DFT results

LDA predicts that MgSnZn4O6 (space group Cm) has a hole conductivity effective mass (directional harmonic mean) of 2.282 m₀, a polycrystalline shear modulus in the Voigt-Reuss-Hill approximation of 21.64 GPa, a Hill Young's modulus E_H of 61.48 GPa and a maximum phonon frequency at Γ (simulation cell) of 636.1 cm^-1. LDA gives CsKSBr3I3 (space group R3m) a hole conductivity effective mass (directional harmonic mean) of 0.761 m₀. r2SCAN gives VSnO4 (space group I41md, tetragonal) a hole conductivity effective mass (directional harmonic mean) of 3.096 m₀ and a maximum site-projected spin moment of 1.030 μB. GLLB-SC predicts that Be2TeSe (space group P-4m2, tetragonal) has a hole conductivity effective mass (directional harmonic mean) of 0.328 m₀. PBEsol predicts that Zn5CdW2N8 (space group P1, triclinic) has a hole conductivity effective mass (directional harmonic mean) of 1.384 m₀ and a mixing energy relative to Zn3WN4 and Cd3WN4 in the Pmn21 structure of 10.45 meV per atom. LAK predicts that Sc8AlInN10 (space group P2/m, monoclinic) has a hole conductivity effective mass (directional harmonic mean) of 0.459 m₀. r2SCAN predicts that MgZn5O6 (space group P3m1, trigonal) has a hole conductivity effective mass (directional harmonic mean) of 0.727 m₀. r2SCAN+D3(BJ) gives rhombohedral Bi2Se3 (space group R-3m, rhombohedral) a hole conductivity effective mass (directional harmonic mean) of 0.282 m₀. In the lab, it shows a hole mass of 0.12 m_e. WC predicts that LaLuY2O6 (space group P3m1, trigonal) has a hole conductivity effective mass (directional harmonic mean) of 1.232 m₀. GLLB-SC predicts that a sheet of GeSiO3 (space group R-3) (2 layers) has a hole conductivity effective mass (directional harmonic mean) of 1.175 m₀. TASK gives Mg4ZnS3Se2 (space group Cm, monoclinic) a hole conductivity effective mass (directional harmonic mean) of 0.949 m₀. non-SCC DFTB+LJ (tight binding) predicts that an atomically thin sheet of r-BN (space group R3m, rhombohedral) (number of layers: 4) has a hole conductivity effective mass (directional harmonic mean) of 0.657 m₀.